First-principles data

PBEsol predicts that a 2D sheet of NbWS4 has a lattice constant a of 3.231 Å, a lattice constant b of 5.611 Å, a mean distance to the nearest neighbour of 2.411 Å, a height between the outermost atoms of 3.131 Å and a mean distance from S to its 3 nearest neighbours of 2.427 Å. PET-OMat-S (machine-learned potential) predicts that In on the Zn site (In_Zn) in BeZnSe2 (space group I-42d) (site fraction 1/8) has a substitution energy of 1.40 eV. PBE gives the (001) surface of W2Mo (space group I4/mmm) (14.2 Å film) a work function of 3.39 eV. PET-OMat-S+D3(BJ) (machine-learned potential) gives ordered Hf0.5Zr0.5GeSiN4 (space group Pm) a highest zone-centre vibration of the computed cell of 950.5 cm⁻¹. PBEsol predicts that the (001) surface plane of ε-iron monosilicide (space group P2_13) (11.1 Å slab) has a magnetic moment of 0.20 μB/atom. PBEsol+D3 gives the (110) surface plane of fluorite-type Al2Cu (space group Fm-3m) (12.2 Å slab) (remark: doubtful) a density of states within about 0.2 eV of the Fermi level of 0.342 states/eV per atom. PBE gives MnBiSbTe4 (space group R3m) a magnetic moment of 0.71 μB/atom. revPBE+D3(BJ) predicts that CaH4CdO4 (space group P2/m) (remark: doubtful) has a hole mass (harmonic mean over directions) of 1.254 m_e. PBEsol gives a neutral Zn-site vacancy (V_Zn) in IGZO (space group R3m) (28-atom cell, chemical potentials of the pure elements) a formation energy of 6.06 eV. PBE gives the (11-20) surface of Zn5SSe2Te2 (space group R3m) (6.2 Å film) an electron affinity of 3.71 eV. PBEsol+D3(BJ) gives Cs2SnPbF6 (space group P4/mmm) (remark: doubtful: it includes the strain energy of another functional's geometry) an energy of mixing from CsPbF3 and CsSnF3 in the Pm-3m structure of -0.002 meV/atom. optB88-vdW predicts that a 2D sheet of TaMoS4 (space group Pm) (1-layer-thick film) has a cleavage energy of 0.48 J/m2. PBEsol gives HfTaC2 (space group P4/mmm) a lattice constant a of 3.196 Å, a lattice constant c of 4.508 Å, a density of 13.83 g/cm³, a mean distance to the nearest neighbour of 2.254 Å and a shortest distance between two atoms of 2.254 Å. In experiments on Ta0.5Hf0.5C (alloy, rock salt, Fm-3m), the density is 13.6 g/cm³ (X-ray diffraction). PBE gives the (100) surface of PtNiAl2 (space group Pmn21) (8.3 Å film) a surface energy of 1.60 J/m2. PBEsol gives a neutral B-site vacancy (V_B) in Ga3BP3Sb (space group P3m1) (32-atom cell, chemical potentials of the pure elements) a formation energy of -2.61 eV. revTPSS predicts that ordered Cs2Te2.5Se0.5 (space group Cm) has an electron effective mass of 0.42 m_e. RPBE gives the (100) surface of In2PBr (space group Pmn21) (4.1 Å film) an electron affinity of 4.20 eV. PBE predicts that MoSiC2 (space group P63mc) has a density of states within about 0.2 eV of the Fermi level of 0.357 states/eV per atom, a shear modulus (Hill average) of 101.0 GPa, a Young's modulus (Hill average) of 261.4 GPa, an elastic constant C11 of 362.1 GPa, an elastic constant C12 of 146.7 GPa and an elastic constant C13 of 113.5 GPa. AM05 predicts that a neutral Sb-site vacancy (V_Sb) (next to 1 Al, 2 Ga and 1 In) in ordered In0.5Ga0.25Al0.25Sb (space group P1) (32-atom cell, chemical potentials of the pure elements) (remark: doubtful: it includes the strain energy of another functional's geometry) has a formation energy of 2.80 eV. PBEsol predicts that AgCu5Sn2 (space group Amm2) has a density of states within about 0.4 eV of the Fermi level of 0.262 states/eV per atom, a shear modulus (Hill average) of 40.42 GPa and a Young's modulus (Hill average) of 109.2 GPa. revPBE+D3(BJ) predicts that the (11-20) surface of KHgSb (space group P63/mmc) (7.2 Å film) has an electron affinity of 3.42 eV. r2SCAN predicts that ordered CsYHgSe1.5S1.5 (space group Cm) has a volume of 30.8 Å³/atom. PBEsol predicts that the (11-20) surface plane of B3As2Sb (space group P3m1) (3.5 Å slab) has a surface energy of 1.08 J/m2. PBEsol gives NiAs-type molybdenum mononitride (space group P6_3/mmc) a formation energy of -0.36 eV/atom. In experiments on MoN (phase not stated), the formation enthalpy is -70 kJ/mol, or -0.363 eV/atom. PET-OMat-S (machine-learned potential) gives the (11-20) surface of Cd4HgSSe4 (space group R3m) (6.4 Å film) a surface energy of 0.27 J/m2. PBE gives the (010) surface of NaLi2Sc3N3Cl3 (space group Cm) (15.0 Å film) an ionization potential of 4.73 eV. PBE predicts that the (001) surface of MgHf2O5 (space group Cmcm) (10.4 Å film) has an electron affinity of 1.69 eV. LDA predicts that the (11-20) surface of Sc2InAlN4 (space group R-3m) (4.7 Å film) (remark: doubtful: it includes the strain energy of another functional's geometry) has a surface energy of 2.89 J/m2. PBE gives monoclinic silver(I) telluride a shortest distance between two atoms of 2.868 Å. vdW-DF-C09 gives the (11-20) surface plane of MgPbCSe (space group R3m) (5.9 Å slab) (remark: doubtful: it includes the strain energy of another functional's geometry) a surface energy of -0.31 J/m2. PBE+D3(BJ) gives a neutral S vacancy (next to 2 Mo and 1 W) in NbW2MoS8 (space group Pmm2) (24-atom cell) a mean outward shift of the defect site's first shell of neighbours of -0.021 Å and a largest shift of a host atom of 0.041 Å. r2SCAN predicts that the (11-20) surface plane of ordered InP0.2As0.8 (space group R3m) (4.3 Å slab) has an ionization potential of 5.38 eV.